r2SCAN+rVV10 predicts that SrLaAgSe2S (space group Cmcm) has a rigidity modulus of 24.6 GPa, an elastic modulus (E) of 63.6 GPa, a Poisson coefficient of 0.29, a volumetric mass density of 5.58 g/cm^3, a modulus of hydrostatic compression of 51.3 GPa and a universal anisotropy index A^U of 0.80.
DFT-r2SCAN gives NdZnIn (space group P63/mmc) a rigidity modulus of 48.3 GPa, an elastic modulus (E) of 116 GPa, a Poisson coefficient of 0.20, a volumetric mass density of 7.34 g/cm^3, a modulus of hydrostatic compression of 63.0 GPa and a universal anisotropy index A^U of 0.44.
r2SCAN+rVV10 gives Sb3Se4 (space group C2/m) a rigidity modulus of 9.1 GPa, an elastic modulus (E) of 25.2 GPa, a Poisson coefficient of 0.38, a volumetric mass density of 5.57 g/cm^3, a modulus of hydrostatic compression of 35.9 GPa and a universal anisotropy index A^U of 1.8.
r2SCAN+U gives LaNiO2 (space group P4/mmm) a rigidity modulus of 72.0 GPa, an elastic modulus (E) of 187 GPa, a Poisson coefficient of 0.30, a volumetric mass density of 7.19 g/cm^3, a modulus of hydrostatic compression of 153 GPa and a universal anisotropy index A^U of 1.0.
r2SCAN+U gives Sr3LaV4O12 (space group I4/m) a rigidity modulus of 112 GPa, an elastic modulus (E) of 279 GPa, a Poisson coefficient of 0.25, a volumetric mass density of 5.72 g/cm^3, a modulus of hydrostatic compression of 187 GPa and a universal anisotropy index A^U of 0.02.
DFT-r2SCAN predicts that bandylite (Cu[B(OH)4]Cl) has a rigidity modulus of 23.3 GPa, an elastic modulus (E) of 59.7 GPa, a Poisson coefficient of 0.28, a volumetric mass density of 2.77 g/cm^3, a modulus of hydrostatic compression of 34.8 GPa and a universal anisotropy index A^U of 5.3. In the lab, Cu[B(OH)4]Cl (P4/n) shows a density of 2.81 g/cm³ (bandylite, from X-ray cell).
DFT-r2SCAN gives SrLa2Zn (space group P4/mmm) a rigidity modulus of 15.4 GPa, an elastic modulus (E) of 38.7 GPa, a Poisson coefficient of 0.26, a volumetric mass density of 4.82 g/cm^3, a modulus of hydrostatic compression of 26.3 GPa and a universal anisotropy index A^U of 0.06.
r2SCAN+rVV10 gives Ta2PtSe2S4 (space group C2/m) a rigidity modulus of 25.2 GPa, an elastic modulus (E) of 64.3 GPa, a Poisson coefficient of 0.28, a volumetric mass density of 7.64 g/cm^3, a modulus of hydrostatic compression of 35.0 GPa and a universal anisotropy index A^U of 5.3.